Calculated properties

| formula | symmetry | method | interband ε2 (0.5 eV) | interband ε2 (0.75 eV) | interband ε2 (1 eV) | interband ε2 (1.25 eV) | interband ε2 (1.5 eV) | interband ε2 (2 eV) |
|---|---|---|---|---|---|---|---|---|
| SrAgAuGa2 | Imm2 | r²SCAN | 21 | 24 | 31 | 24 | 26 | 24 |